CCSD(T)//ωB97X-D3(BJ) predicts that the splitting of a free OsOCl molecule into neutral OsCl and O fragments (remark: not checked against measurements; some of this molecule's thresholds have a large triples correction) has a bond dissociation energy (BDE) at 0 K of 6.13 eV. PBEsol (partly with r2SCAN force constants) + T-matrix and Boltzmann transport gives a S dopant on a N site (S_N) in aluminum nitride AlN (+1 charge state, excluding phonon scattering by free carriers, isotropic average) (remark: the same calculation in r2SCAN missed its lab check on dopants that give free carriers; the defect's scattering is probably a little low) a lattice thermal conductivity (LTC) with 1 × 10^17 defects/cm^3 at T = 300 K of 312 W/m·K, a lattice thermal conductivity at 300 K for a defect concentration of 1 × 10¹⁸ cm⁻³ of 308 W/m·K, a phononic thermal conductivity at 300 K with 1 × 10¹⁹ defects per cubic centimetre of 275 W/m·K, a lattice contribution to the thermal conductivity at 300 K with 1 × 10²⁰ defects per cm³ of 173 W/m·K and a lattice thermal conductivity κL (300 K, 1e21 defects/cm³) of 74.0 W/m·K. r2SCAN with half a core hole predicts that an O atom (neighbours Zn at 1.89 Å (which has 4 O), Zn at 2.03 Å (4 O), Zn at 2.04 Å (3 O), In at 2.45 Å (6 O); 2.59 Å from the defect) at an O vacancy (charge 0; the missing O was bonded to 1 In and 3 Zn; nearest metals Zn at 1.6 Å, Zn at 1.8 Å, In at 1.9 Å, Zn at 2.5 Å and Ga at 3.3 Å) in amorphous InGaZnO4 (1 eV broadening, energy scale calibrated to ZnO's measured peak) (remark: not checked against measurements; a learned potential made the glass) has an O K-edge XAS peak cross-section (1st of 2 peaks) of 1.06 Mb and a cross section at the 2nd of 2 maxima in the O K-edge NEXAFS of 0.94 Mb. RPBE//rev-vdW-DF2 gives Al(N(CH3)2)Cl2 adsorbed on Al-terminated θ-CuAl2(001) (remark: the same calculation in rev-vdW-DF2 missed its lab check) an Ead (negative = bound) of -1.18 eV and a formation energy w.r.t. Al(s) + CH4(g) + NH3(g) + HCl(g) + H2(g) of -1.16 eV. HSE06 (partly with r2SCAN force constants) + T-matrix and Boltzmann transport predicts that Be on C's site in 4H-SiC (space group P63mc) (4H polytype, quasi-cubic (k) C site, charge +4, Be relaxed off the site, like an interstitial beside a vacancy, no free-carrier scattering, averaged over directions) (remark: the same calculation in r2SCAN missed its lab check on dopants that give free carriers; the defect's scattering is probably a little low; from a small supercell, whose images affect the defect strongly) has a lattice thermal conductivity (LTC) with 1 × 10^17 defects/cm^3 at T = 300 K of 469 W/m·K, a lattice thermal conductivity at 300 K for a defect concentration of 1 × 10¹⁸ cm⁻³ of 453 W/m·K, a phononic thermal conductivity at 300 K with 1 × 10¹⁹ defects per cubic centimetre of 363 W/m·K and a lattice contribution to the thermal conductivity at 300 K with 1 × 10²⁰ defects per cm³ of 198 W/m·K. r2SCAN+rVV10//rev-vdW-DF2 gives RhO(EtCp) adsorbed on Rh(111) (remark: the same calculation in rev-vdW-DF2 missed its lab check; the slab's lower magnetic state isn't used) a formation energy referenced to solid Rh and gas-phase CH4, H2O and H2 of 7.06 eV. r2SCAN+rVV10 predicts that P42/nmc tetragonal ZrO2:(Sc,F), Sc on 3.12% of cation sites, F on 1.56% of anion sites (fully relaxed Zr31ScO63F supercell, one special quasi-random structure) has an ECN(F) of 3.0 and an average length of bonds to F of 2.235 Å. HSE06 on r2SCAN geometries predicts that an In atom (with a share of the trapped electrons; neighbours O at 2.13, 2.14 and 2.25 Å; nearest metal In at 2.82 Å; 4.56 Å from the defect) at interstitial H (charge -1; as a hydroxyl; nearest metals Zn at 2.4 Å, Ga at 2.5 Å, In at 2.7 Å, In at 2.7 Å and In at 2.7 Å) in amorphous In-Ga-Zn-O (In:Ga:Zn = 2:1:3) (remark: such values missed their lab check, which had only other elements; a learned potential made the glass; metals trap two of the electrons, and in HSE06 such forms are almost never as stable as charge +1; includes a lasting rearrangement of the glass; the sign means little, as η is near 1) has a C_Q(¹¹⁵In) of -306 MHz and an EFG asymmetry parameter η of 0.94. PBEsol ΔSCF on r2SCAN+rVV10 geometries predicts that a C atom (in C2H5; bonded to 3 H and C) of reacted C2H4 (turned into C2H5 (with H from the slab, on Si)) on Si0.5Ge0.5(100)-(2×1), with one H on each dimer atom (coverage 0.82 per nm²) (remark: one random arrangement of the alloy; other products may be lower) has an EB(C 1s) (adsorbate-free surface E_vac = 0, calibrated to one experimental line) of 289.39 eV. harmonic transition-state theory on optB88-vdW//rev-vdW-DF2 gives the reaction SiH2Cl* → SiHCl* + H* on Si-terminated ZrSi2(021) (axes c < a < b) (remark: the same calculation in rev-vdW-DF2 missed its lab check on barriers) a log₁₀ of the forward rate constant kf (s⁻¹) at 200 °C of 7.7, a log₁₀ of the forward rate constant kf (s⁻¹) at 300 °C of 8.6, a log₁₀ of the forward rate constant kf (s⁻¹) at 400 °C of 9.2 and a log10 of the reverse rate constant in s⁻¹ at 300 °C, per site at unit coverages of 6.3. r2SCAN ΔSCF on r2SCAN+rVV10 geometries gives a Br atom (bonded to Hf; accepting an H bond from O; one of 4 alike) of intact adsorbed HfBr4 on (101) surface of α-cristobalite SiO2 bearing 2.4 trimethylsiloxy and 2.4 OH groups per square nanometer (coverage 0.61 × 10¹⁴ cm⁻²) (remark: its lab check passed, but had no case like this; one of several forms of this termination) an EB(Br 3d5/2) (adsorbate-free surface E_vac = 0, calibrated to one experimental line) of 74.31 eV. r2SCAN with semicore states predicts that a Zn atom (bonded to 4 O at 1.94 to 2.21 Å) in amorphous ternary oxide containing gallium and zinc in a mole ratio of 1 to 1 (no defects, quench #1) (remark: such values missed their lab check; a learned potential made the glass) has a C_Q(⁶⁷Zn) of 29.8 MHz.